Calculated properties

[PET-OMat-S (machine-learned potential)] Ca2Zn7Al (P-4m2, no. 115), Sc_{Ca} center, 1 in every 8 substituted: substitution energy = 0.17 eV